Calculated properties

| compound | system | functional | remark | result |
|---|---|---|---|---|
| reaction Ni(acac)2* → Ni(acac)* + acac* on Ni/Si-terminated NiSi(111) precovered with 2.6 N(CH3)2 per nm² | 1.54 nm² cell, acac: acetylacetonate | harmonic transition-state theory on r²SCAN+rVV10//rev-vdW-DF2 | the same calculation in rev-vdW-DF2 missed its lab check on clean surfaces' barriers; the layer rearranges into a higher form than its reference, and a lower one may exist; an adsorbed state may be short-lived; a lower path may have been missed; may be too fast, as any rise to the separated fragments isn't counted; DFT didn't follow the whole path | log10 of the forward rate coefficient in s⁻¹ at 200 °C 13.0; log10 of the forward rate coefficient in s⁻¹ at 300 °C 13.1; log10 of the forward rate coefficient in s⁻¹ at 400 °C 13.1 |
| dissociation of adsorbed CH2OH into HCHO* and H* on Al-terminated Ni2Al3(10-11) | - | harmonic transition-state theory on r²SCAN+rVV10//rev-vdW-DF2 | the same calculation in rev-vdW-DF2 missed its lab check on barriers | log10 of the forward rate coefficient in s⁻¹ at 200 °C 6.7; log10 of the forward rate coefficient in s⁻¹ at 300 °C 7.8; log10 of the forward rate coefficient in s⁻¹ at 400 °C 8.6; 300 °C reverse rate constant per site at unit coverages, log10(k/s⁻¹) -0.2 |
| elementary step Si3H8* → SiH3SiHSiH3* + H* on CoSi(100) (Co/Si termination) precovered with 1.9 ethylcyclopentadienyl (EtCp) per nm² | A = 1.56 nm² | harmonic transition-state theory on r²SCAN+rVV10//rev-vdW-DF2 | the same calculation in rev-vdW-DF2 missed its lab check on clean surfaces' barriers; it may split as it lands; the barrier may be too high, as the path starts above the reactants' lowest state; the slab's lower magnetic state isn't used | log10 of the forward rate coefficient in s⁻¹ at 200 °C 8.1; log10 of the forward rate coefficient in s⁻¹ at 300 °C 9.1; log10 of the forward rate coefficient in s⁻¹ at 400 °C 9.8 |
| reaction Co(acac)3* → Co(CH3C(O)CHC(CH2)O)(acac)2* + H* on Si-terminated CoSi2(111) precovered with 2.0 N(CH3)2 per nm² | 1.49 nm² cell, acac: acetylacetonate | harmonic transition-state theory on r²SCAN+rVV10//rev-vdW-DF2 | the same calculation in rev-vdW-DF2 missed its lab check on clean surfaces' barriers; may be too fast, as any rise to the separated fragments isn't counted | log10 of the forward rate coefficient in s⁻¹ at 200 °C -1.3; log10 of the forward rate coefficient in s⁻¹ at 300 °C 0.9; log10 of the forward rate coefficient in s⁻¹ at 400 °C 2.4; log₁₀ of the reaction probability per gas-surface collision at 300 °C, without blocking by the layer -9.9 |
| elementary step cyclo[CCCH2CH2CCHCH2CH2]* + O* -> cyclo[CCCH2CH2CCCH2CH2]* + OH* on the Ir(100) surface | - | harmonic transition-state theory on RPBE//rev-vdW-DF2 | - | log10(kf/s⁻¹) at 200 °C, per site at unit coverages 2.3; log10(kf/s⁻¹) at 300 °C, per site at unit coverages 4.2; log10(kf/s⁻¹) at 400 °C, per site at unit coverages 5.5; 300 °C reverse rate constant per site at unit coverages, log10(k/s⁻¹) -0.2 |
| Al(C2H5)3Cl* → Al(C2H5)2Cl* + C2H5* on D0₂₃ ZrAl3(110) (Al-terminated) | - | harmonic transition-state theory on r²SCAN+rVV10//rev-vdW-DF2 | the same calculation in rev-vdW-DF2 missed its lab check on barriers | log10 of the forward rate coefficient in s⁻¹ at 200 °C 6.8; log10 of the forward rate coefficient in s⁻¹ at 300 °C 7.9; log10 of the forward rate coefficient in s⁻¹ at 400 °C 8.7; 300 °C reverse rate constant per site at unit coverages, log10(k/s⁻¹) 1.9 |
| elementary step SiHI3* → SiHI2* + I* on the Si-terminated (210) surface of HfSi (cell with b < c < a) | - | harmonic transition-state theory on optB88-vdW//rev-vdW-DF2 | the same calculation in rev-vdW-DF2 missed its lab check on barriers; an adsorbate has partly split; it probably has a faster way to split; further bonds break past the saddle | log10 of the forward rate coefficient in s⁻¹ at 200 °C 12.3; log10 of the forward rate coefficient in s⁻¹ at 300 °C 12.4; log10 of the forward rate coefficient in s⁻¹ at 400 °C 12.4; 300 °C reverse rate constant per site at unit coverages, log10(k/s⁻¹) 3.6 |
| H elimination from adsorbed SiH3N(CH3)2 to adsorbed SiH2N(CH3)2 on Si-terminated IrSi(011) (lattice axes b < a < c) carrying 5.1 F/nm² | A = 1.57 nm² | harmonic transition-state theory on optB88-vdW//rev-vdW-DF2 | the same calculation in rev-vdW-DF2 missed its lab check on clean surfaces' barriers; it may split as it lands; only an estimate, as no saddle converged; may be too fast, as any rise to the separated fragments isn't counted | log10 of the forward rate coefficient in s⁻¹ at 200 °C 10.2; log10 of the forward rate coefficient in s⁻¹ at 300 °C 10.6; log10 of the forward rate coefficient in s⁻¹ at 400 °C 10.9 |
| reaction Ni(iPr-amd)2* → Ni(iPr-amd)* + iPr-amd* on Al/Ni-terminated NiAl(110) precovered with 8.5 H per nm² | 1.64 nm² cell, iPr-amd: N,N'-diisopropylacetamidinate | harmonic transition-state theory on rev-vdW-DF2 | this method missed its lab check on clean surfaces' barriers; the barrier may be far too high, as the path may not begin at the reactant's lowest pose; the surface itself rearranges; DFT didn't follow the whole path; may be too fast, as any rise to the separated fragments isn't counted | log10 of the forward rate coefficient in s⁻¹ at 200 °C 6.7; log10 of the forward rate coefficient in s⁻¹ at 300 °C 7.7; log10 of the forward rate coefficient in s⁻¹ at 400 °C 8.4 |
| Al(CH3)3Cl* → Al(CH3)2Cl* + CH3* on Rh(100) | - | harmonic transition-state theory on RPBE//rev-vdW-DF2 | further bonds break past the saddle | log10 of the forward rate coefficient in s⁻¹ at 200 °C 10.8; log10 of the forward rate coefficient in s⁻¹ at 300 °C 11.1; log10 of the forward rate coefficient in s⁻¹ at 400 °C 11.4; 300 °C reverse rate constant per site at unit coverages, log10(k/s⁻¹) 4.9 |
| ligand dissociation Ru(CH3NC(CH3)NCH2)* → Ru* + CH3NC(CH3)NCH2* on the mixed Al/Ru-terminated (110) face of RuAl | - | harmonic transition-state theory on RPBE//rev-vdW-DF2 | the saddle has no imaginary mode on a rigid slab | log10 of the forward rate coefficient in s⁻¹ at 200 °C 0.0; log10 of the forward rate coefficient in s⁻¹ at 300 °C 2.1; log10 of the forward rate coefficient in s⁻¹ at 400 °C 3.6; 300 °C reverse rate constant per site at unit coverages, log10(k/s⁻¹) 4.0 |
| ALD surface step MoOCl4* + B* → MoOCl3* + BCl* on Mo(321) with 16.2 nm⁻² of preadsorbed B | A = 1.11 nm² | harmonic transition-state theory on optB88-vdW//rev-vdW-DF2 | the same calculation in rev-vdW-DF2 missed its lab check on clean surfaces' barriers; it may split as it lands; the surface itself rearranges; the search may have missed a lower arrangement of the layer; may be too fast, as any rise to the separated fragments isn't counted | log10(kf/s⁻¹) at 200 °C, per site at unit coverages -1.9; log10(kf/s⁻¹) at 300 °C, per site at unit coverages 0.7; log10(kf/s⁻¹) at 400 °C, per site at unit coverages 2.5 |
| the reaction SiI2N(CH3)2* → N(CH3)2* + SiI2* on Sc/Si-terminated ScSi(010) (axes c < a < b) | - | harmonic transition-state theory on rev-vdW-DF2 | this method missed its lab check on barriers; a reactant or product has no intact minimum; further bonds break past the saddle | log10 of the forward rate coefficient in s⁻¹ at 200 °C 5.9; log10 of the forward rate coefficient in s⁻¹ at 300 °C 7.2; log10 of the forward rate coefficient in s⁻¹ at 400 °C 8.2 |
| the reaction H2* → 2 H* on Al-terminated γ-TiAl(110) precovered with 4.4 N(CH3)2 per nm² | 1.37 nm² cell | harmonic transition-state theory on rev-vdW-DF2 | this method missed its lab check on clean surfaces' barriers; the saddle is mainly another motion than the bond's breaking | log10 of the forward rate coefficient in s⁻¹ at 200 °C 4.1; log10 of the forward rate coefficient in s⁻¹ at 300 °C 5.2; log10 of the forward rate coefficient in s⁻¹ at 400 °C 6.0; 300 °C reverse rate constant per site at unit coverages, log10(k/s⁻¹) -5.1; log₁₀ of the reaction probability per gas-surface collision at 300 °C, without blocking by the layer -6.3 |
| the reaction Hf(HF)(NH)F* → Hf(NH)F* + HF* on Hf/N-terminated HfN(100) | - | harmonic transition-state theory on optB88-vdW//rev-vdW-DF2 | the same calculation in rev-vdW-DF2 missed its lab check on barriers; freeing the products takes more than this barrier; a reactant or product has no intact minimum | log10 of the forward rate coefficient in s⁻¹ at 200 °C 9.7; log10 of the forward rate coefficient in s⁻¹ at 300 °C 10.3; log10 of the forward rate coefficient in s⁻¹ at 400 °C 10.7 |
| reaction Mo((CH3)3CN)2(N(CH3)2)2* → Mo((CH3)3CN)(N(CH3)2)2* + (CH3)3CN* on Si-terminated tetragonal MoSi2(112) precovered with 4.8 H per nm² | A = 1.65 nm² | harmonic transition-state theory on optB88-vdW//rev-vdW-DF2 | the same calculation in rev-vdW-DF2 missed its lab check on clean surfaces' barriers; may be too fast, as any rise to the separated fragments isn't counted | log10 of the forward rate coefficient in s⁻¹ at 200 °C -4.9; log10 of the forward rate coefficient in s⁻¹ at 300 °C -1.8; log10 of the forward rate coefficient in s⁻¹ at 400 °C 0.3; log₁₀ of the reaction probability per gas-surface collision at 300 °C, without blocking by the layer -0.6 |
| surface reaction AlCl3I* → AlCl3* + I* over θ-CuAl2(101) (Al/Cu termination) | - | harmonic transition-state theory on r²SCAN+rVV10//rev-vdW-DF2 | the same calculation in rev-vdW-DF2 missed its lab check on barriers | log10 of the forward rate coefficient in s⁻¹ at 200 °C 12.4; log10 of the forward rate coefficient in s⁻¹ at 300 °C 12.4; log10 of the forward rate coefficient in s⁻¹ at 400 °C 12.3; 300 °C reverse rate constant per site at unit coverages, log10(k/s⁻¹) 4.2 |
| the reaction SiCl2CH3* → SiClCH3* + Cl* on Si-terminated Mo5Si3(110) | - | harmonic transition-state theory on rev-vdW-DF2 | this method missed its lab check on barriers | log10 of the forward rate coefficient in s⁻¹ at 200 °C 10.0; log10 of the forward rate coefficient in s⁻¹ at 300 °C 10.5; log10 of the forward rate coefficient in s⁻¹ at 400 °C 10.8; 300 °C reverse rate constant per site at unit coverages, log10(k/s⁻¹) 3.4 |
| reaction Al(CH3CH(CH2)CH3)3* → Al(CH3CH(CH2)CH3)2* + CH3CH(CH2)CH3* on Al/Sc-terminated Al3Sc(111) precovered with 15.3 Al per nm² | A = 2.03 nm² | harmonic transition-state theory on optB88-vdW//rev-vdW-DF2 | the same calculation in rev-vdW-DF2 missed its lab check on clean surfaces' barriers; the surface itself rearranges; an adsorbed state may be short-lived; the layer rearranges into a higher form than its reference, and a lower one may exist; no saddle, as the path falls straight to the products; may be too fast, as any rise to the separated fragments isn't counted | log10 of the forward rate coefficient in s⁻¹ at 200 °C 13.0; log10 of the forward rate coefficient in s⁻¹ at 300 °C 13.1; log10 of the forward rate coefficient in s⁻¹ at 400 °C 13.1 |
| surface reaction CO2* → CO* + O* on CoAl (110), Al/Co-terminated, carrying 6.6 CO per nm² beforehand | A = 0.91 nm² | harmonic transition-state theory on rev-vdW-DF2 | this method missed its lab check on clean surfaces' barriers; the layer rearranges into a higher form than its reference, and a lower one may exist | log10 of the forward rate coefficient in s⁻¹ at 200 °C 9.9; log10 of the forward rate coefficient in s⁻¹ at 300 °C 10.5; log10 of the forward rate coefficient in s⁻¹ at 400 °C 10.9; 300 °C reverse rate constant per site at unit coverages, log10(k/s⁻¹) -1.4 |
| reaction Ru(dmpd)2* → Ru(CH3C(CH)CHC(CH2)CH3)(dmpd)* + H* on Ru(0001) precovered with 1.3 dmpd per nm² | 1.59 nm² cell, dmpd: 2,4-dimethylpentadienyl | harmonic transition-state theory on optB88-vdW//rev-vdW-DF2 | the same calculation in rev-vdW-DF2 missed its lab check on clean surfaces' barriers; may be too fast, as any rise to the separated fragments isn't counted | log10 of the forward rate coefficient in s⁻¹ at 200 °C 11.0; log10 of the forward rate coefficient in s⁻¹ at 300 °C 11.5; log10 of the forward rate coefficient in s⁻¹ at 400 °C 11.9 |
| the reaction PtCl2(CO)2* → PtCl(CO)2* + Cl* on Si-terminated PtSi(011) (axes b < a < c) precovered with 5.7 I per nm² | 1.58 nm² cell | harmonic transition-state theory on optB88-vdW//rev-vdW-DF2 | the same calculation in rev-vdW-DF2 missed its lab check on clean surfaces' barriers; the surface itself rearranges; it may split as it lands; the barrier may be far too high, as the top wasn't joined to the reactant; no saddle, as the path falls straight to the products; may be too fast, as any rise to the separated fragments isn't counted | log10 of the forward rate coefficient in s⁻¹ at 200 °C 3.8; log10 of the forward rate coefficient in s⁻¹ at 300 °C 5.3; log10 of the forward rate coefficient in s⁻¹ at 400 °C 6.3 |
| reaction Al(Me-amd)Cl* → Al(Me-amd)* + Cl* on Al/Cu-terminated η2-CuAl(001) (axes b < c < a) | Me-amd: N,N'-dimethylacetamidinate | harmonic transition-state theory on optB88-vdW//rev-vdW-DF2 | the same calculation in rev-vdW-DF2 missed its lab check on barriers | log10 of the forward rate coefficient in s⁻¹ at 200 °C 1.0; log10 of the forward rate coefficient in s⁻¹ at 300 °C 3.5; log10 of the forward rate coefficient in s⁻¹ at 400 °C 5.2; 300 °C reverse rate constant per site at unit coverages, log10(k/s⁻¹) 9.4 |
| the reaction Ti(N(CH3)2)2Cl2* + H* → Ti(N(CH3)2)2Cl* + HCl* on Si/Ti-terminated C54-TiSi2(131) (axes a < b < c) | - | harmonic transition-state theory on optB88-vdW//rev-vdW-DF2 | the same calculation in rev-vdW-DF2 missed its lab check on barriers; a reactant or product has no intact minimum | log10(kf/s⁻¹) at 200 °C, per site at unit coverages -1.5; log10(kf/s⁻¹) at 300 °C, per site at unit coverages 1.4; log10(kf/s⁻¹) at 400 °C, per site at unit coverages 3.4 |
| Nb(CH3)3Cl2(a) → Nb(CH3)2Cl2(a) + CH3(a) on Si-terminated NbSi2(10-12) with 3.3 adsorbed N(CH3)2 per nm² | A = 1.53 nm² | harmonic transition-state theory on r²SCAN+rVV10//rev-vdW-DF2 | the same calculation in rev-vdW-DF2 missed its lab check on clean surfaces' barriers; the layer rearranges into a higher form than its reference, and a lower one may exist; the search may have missed a lower arrangement of the layer; may be too fast, as any rise to the separated fragments isn't counted | log10 of the forward rate coefficient in s⁻¹ at 200 °C 10.9; log10 of the forward rate coefficient in s⁻¹ at 300 °C 11.3; log10 of the forward rate coefficient in s⁻¹ at 400 °C 11.6; log₁₀ of the reaction probability per gas-surface collision at 300 °C, without blocking by the layer -2.9 |
| cyclo[CH(SiH2)CHCHCHCH]* -> (Cp)* + SiH2* on Si/Ti-terminated Ti5Si3(0001) | - | harmonic transition-state theory on RPBE//rev-vdW-DF2 | the program warned about an electronic state | log10 of the forward rate coefficient in s⁻¹ at 200 °C 5.5; log10 of the forward rate coefficient in s⁻¹ at 300 °C 6.7; log10 of the forward rate coefficient in s⁻¹ at 400 °C 7.6; 300 °C reverse rate constant per site at unit coverages, log10(k/s⁻¹) 1.8 |
| O loss from MoO2Br2* to give MoOBr2* and O* on the Si-terminated (110) facet of Mo3Si already carrying 5.9 I adatoms per nm² | A = 1.35 nm² | harmonic transition-state theory on rev-vdW-DF2 | this method missed its lab check on clean surfaces' barriers; the layer rearranges into a higher form than its reference, and a lower one may exist; may be too fast, as any rise to the separated fragments isn't counted | log10 of the forward rate coefficient in s⁻¹ at 200 °C 8.8; log10 of the forward rate coefficient in s⁻¹ at 300 °C 9.5; log10 of the forward rate coefficient in s⁻¹ at 400 °C 10.0; log₁₀ of the reaction probability per gas-surface collision at 300 °C, without blocking by the layer -3.8 |